First-principles data

| compound | system | method | remark | total electron-impact ionization cross section at 200 eV [Å²] | total electron-impact ionization cross section at 500 eV [Å²] | total electron-impact ionization cross section at 1000 eV [Å²] |
|---|---|---|---|---|---|---|
| gaseous RhF4 | name: rhodium tetrafluoride | binary-encounter-Bethe (BEB) theory on G0W0 levels//ωB97X-D3(BJ) | not checked against measurements | 8.60 | 5.73 | 3.66 |